Calculated properties

With DFT-HSE06, we obtain for LuMnF6 in I4/mmm a calculated min. direct gap of 3.39 eV.